Q: What does DFT (PBEsol) give for Pb₂ZrSnO₆ in #87?
A: The volume is 13.7 A^3/atom.